Computed values

1. amorphous In-Ga-Zn oxide (In:Ga:Zn = 4:1:1), O atom (neighbours Ga at 1.90 Å (which has 6 O), Zn at 1.96 Å (5 O), In at 2.02 Å (5 O); 3.18 Å from the defect) at an O vacancy (charge +2; the missing O was bonded to 3 In and 1 Zn; nearest metals In at 2.4 Å, In at 2.6 Å, Zn at 2.6 Å, In at 2.7 Å and In at 3.3 Å): LAK on r2SCAN geometries (remark: such values missed their lab check; a learned potential made the glass) ¹⁷O C_Q -4.59 MHz, electric-field-gradient (EFG) asymmetry η 0.73
2. a-In–Ga–Zn–O with cation ratio In:Ga:Zn = 1:1:2, O atom (bonded to 1 In and 3 Zn; 3.24 Å from the defect) at interstitial H (charge +1; as a hydroxyl; nearest metals Zn at 2.2 Å, Zn at 2.5 Å, Zn at 2.5 Å, In at 2.7 Å and Zn at 3.1 Å): r2SCAN meta-GGA (remark: such values missed their lab check; a learned potential made the glass) ¹⁷O C_Q 0.93 MHz, electric-field-gradient (EFG) asymmetry η 0.87
3. low-density amorphous structure of InGaZnO4 at 5.53 grams per cubic centimetre, O atom (bonded to 3 In and 1 Zn; 2.79 Å from the defect) at an O vacancy (charge 0; the missing O was bonded to 4 In; nearest metals In at 2.0 Å, In at 2.1 Å, In at 2.5 Å, In at 2.5 Å and Ga at 3.5 Å): LAK on r2SCAN geometries (remark: such values missed their lab check; a learned potential made the glass) ¹⁷O C_Q -1.51 MHz
4. a-In–Ga–Zn–O with cation ratio In:Ga:Zn = 1:3:6, O atom (of a hydroxyl; neighbours Zn at 2.04 Å (which has 5 O), Zn at 2.05 Å (4 O), Ga at 2.11 Å (5 O); H at 0.974 Å; 0.97 Å from the defect) at interstitial H (charge -1; as a hydroxyl; nearest metals Zn at 2.5 Å, Zn at 2.6 Å, Zn at 2.7 Å, Ga at 2.8 Å and Ga at 2.8 Å): r2SCAN meta-GGA (remark: such values missed their lab check; a learned potential made the glass; metals trap two of the electrons, and in HSE06 such forms are almost never as stable as charge +1) ¹⁷O C_Q -5.90 MHz, electric-field-gradient (EFG) asymmetry η 0.40
5. a-In–Ga–Zn–O with cation ratio In:Ga:Zn = 10:1:1, O atom (bonded to 3 In; 2.32 Å from the defect) at interstitial H (charge -1; as a hydroxyl; nearest metals In at 2.6 Å, Ga at 2.6 Å, Ga at 2.8 Å, In at 2.8 Å and In at 3.1 Å): r2SCAN meta-GGA (remark: such values missed their lab check; a learned potential made the glass; it may ionize in a larger cell; metals trap two of the electrons, and in HSE06 such forms are almost never as stable as charge +1; includes a lasting rearrangement of the glass; the sign means little, as η is near 1) ¹⁷O C_Q -3.94 MHz, electric-field-gradient (EFG) asymmetry η 0.97
6. amorphous gallium zinc oxide with an atomic Ga:Zn ratio of 5:1, O atom (bonded to 2 Ga and 1 Zn; 3.17 Å from the defect) at an O vacancy holding two H (charge +2; as one H on metal and a hydroxyl; the missing O was bonded to 2 Ga and 2 Zn; nearest metals Ga at 1.8 Å, Zn at 2.2 Å, Ga at 2.3 Å, Zn at 2.5 Å and Ga at 3.2 Å): r2SCAN meta-GGA (remark: such values missed their lab check; a learned potential made the glass) ¹⁷O C_Q 5.83 MHz, electric-field-gradient (EFG) asymmetry η 0.56
7. amorphous In-Ga-Zn oxide (In:Ga:Zn = 2:1:1), O atom (bonded to 2 In and 1 Zn; 3.70 Å from the defect) at an O vacancy holding two H (charge +2; as one H on metal and a hydroxyl; the missing O was bonded to 3 In and 1 Zn; nearest metals Zn at 1.8 Å, In at 2.1 Å, In at 2.4 Å, In at 2.4 Å and Ga at 3.8 Å): LAK on r2SCAN geometries (remark: such values missed their lab check; a learned potential made the glass) ¹⁷O C_Q 2.59 MHz
8. amorphous In-Ga-Zn oxide (In:Ga:Zn = 5:1:3), O atom (bonded to 3 In and 1 Zn at 2.07 to 2.18 Å), defect-free, quenched sample 4: HSE06 on r2SCAN geometries (remark: such values missed their lab check; a learned potential made the glass; the sign means little, as η is near 1) ¹⁷O C_Q 2.36 MHz
9. a-In–Ga–Zn–O with cation ratio In:Ga:Zn = 1:1:4, O atom (bonded to 3 In and 1 Zn at 1.99 to 2.41 Å), quenched structure 1, no defects: HSE06 on r2SCAN geometries (remark: such values missed their lab check; a learned potential made the glass) ¹⁷O C_Q -2.45 MHz
10. a-In–Ga–Zn–O with cation ratio In:Ga:Zn = 4:2:3, O atom (bonded to 1 In, 1 Ga and 1 Zn; to 1 In, 2 Ga and 1 Zn without the defect; 2.93 Å from the defect) at an O vacancy (charge +2; the missing O was bonded to 3 In and 1 Ga; nearest metals In at 2.0 Å, In at 2.4 Å, In at 2.7 Å, Ga at 2.9 Å and In at 3.2 Å): r2SCAN meta-GGA (remark: such values missed their lab check; a learned potential made the glass) ¹⁷O C_Q 6.70 MHz, electric-field-gradient (EFG) asymmetry η 0.30
11. amorphous In-Ga-Zn oxide (In:Ga:Zn = 1:4:1), O atom (bonded to 1 In and 2 Ga at 1.87 to 2.39 Å), defect-free, quenched sample 1: r2SCAN meta-GGA (remark: such values missed their lab check; a learned potential made the glass) ¹⁷O C_Q 4.81 MHz, electric-field-gradient (EFG) asymmetry η 0.84
12. a-In–Ga–Zn–O with cation ratio In:Ga:Zn = 1:3:2, O atom (bonded to 1 In, 1 Ga and 2 Zn; 2.87 Å from the defect) at interstitial H (charge +1; as a hydroxyl; nearest metals Zn at 2.4 Å, Zn at 2.5 Å, In at 2.6 Å, Zn at 2.7 Å and Zn at 3.0 Å): HSE06 on r2SCAN geometries (remark: such values missed their lab check; a learned potential made the glass) ¹⁷O C_Q 2.72 MHz
13. amorphous indium zinc oxide with an atomic In:Zn ratio of 1:1, O atom (bonded to 3 In and 1 Zn; 3.40 Å from the defect) at an O vacancy holding two H (charge +2; as one H on metal and a hydroxyl; the missing O was bonded to 4 In; nearest metals In at 1.9 Å, In at 2.2 Å, In at 2.3 Å, In at 2.3 Å and Zn at 3.5 Å): HSE06 on r2SCAN geometries (remark: such values missed their lab check; a learned potential made the glass) ¹⁷O C_Q -3.77 MHz
14. a-In–Ga–Zn–O with cation ratio In:Ga:Zn = 2:1:3, O atom (bonded to 2 In, 1 Ga and 1 Zn; 3.06 Å from the defect) at an O vacancy (charge +2; the missing O was bonded to 1 In, 1 Ga and 2 Zn; nearest metals Zn at 2.1 Å, Zn at 2.1 Å, In at 2.4 Å, Ga at 2.6 Å and In at 3.0 Å): r2SCAN meta-GGA (remark: such values missed their lab check; a learned potential made the glass) ¹⁷O C_Q 2.99 MHz, electric-field-gradient (EFG) asymmetry η 0.28
15. amorphous indium gallium oxide with an atomic In:Ga ratio of 3:1, O atom (bonded to 1 In and 2 Ga; 3.04 Å from the defect) at an O vacancy (charge 0; the missing O was bonded to 1 In and 2 Ga; nearest metals Ga at 1.6 Å, Ga at 1.9 Å, In at 2.0 Å, Ga at 3.2 Å and In at 3.2 Å): LAK on r2SCAN geometries (remark: such values missed their lab check; a learned potential made the glass) ¹⁷O C_Q 4.01 MHz
16. a-In2O3, O atom (bonded to 4 In; 3.26 Å from the defect) at interstitial H (charge +1; as a hydroxyl; nearest metals In at 2.5 Å, In at 2.5 Å, In at 2.6 Å, In at 2.7 Å and In at 2.8 Å): LAK on r2SCAN geometries (remark: such values missed their lab check; a learned potential made the glass) ¹⁷O C_Q 1.89 MHz
17. a-In–Ga–Zn–O with cation ratio In:Ga:Zn = 1:2:1, O atom (bonded to 1 Ga and 3 Zn; 2.86 Å from the defect) at an O vacancy (charge +2; the missing O was bonded to 1 In, 1 Ga and 1 Zn; nearest metals Zn at 2.1 Å, Ga at 2.7 Å, In at 2.9 Å, Zn at 3.4 Å and Ga at 3.5 Å): LAK on r2SCAN geometries (remark: such values missed their lab check; a learned potential made the glass; includes a lasting rearrangement of the glass; the sign means little, as η is near 1) ¹⁷O C_Q -0.82 MHz
18. amorphous indium gallium oxide with an atomic In:Ga ratio of 2:1, O atom (bonded to 3 In and 1 Ga; 2.60 Å from the defect) at an O vacancy holding one H (charge +1; as H on metal; the missing O was bonded to 3 In and 1 Ga; nearest metals In at 2.1 Å, Ga at 2.1 Å, In at 2.4 Å, In at 2.6 Å and In at 3.3 Å): LAK on r2SCAN geometries (remark: such values missed their lab check; a learned potential made the glass) ¹⁷O C_Q -2.77 MHz
19. amorphous indium zinc oxide with an atomic In:Zn ratio of 1:3, O atom (bonded to 1 In and 3 Zn at 1.91 to 2.15 Å), quenched structure 1, no defects: LAK on r2SCAN geometries (remark: such values missed their lab check; a learned potential made the glass) ¹⁷O C_Q 2.68 MHz
20. amorphous In-Ga-Zn oxide (In:Ga:Zn = 2:3:1), O atom (bonded to 1 In, 1 Ga and 1 Zn at 1.86 to 2.04 Å), defect-free, quenched sample 2: HSE06 on r2SCAN geometries (remark: such values missed their lab check; a learned potential made the glass) ¹⁷O C_Q 5.17 MHz
21. amorphous In-Ga-Zn oxide (In:Ga:Zn = 2:2:1), O atom (bonded to 2 In and 1 Ga at 1.93 to 2.17 Å), defect-free, quenched sample 6: HSE06 on r2SCAN geometries (remark: such values missed their lab check; a learned potential made the glass) ¹⁷O C_Q 5.18 MHz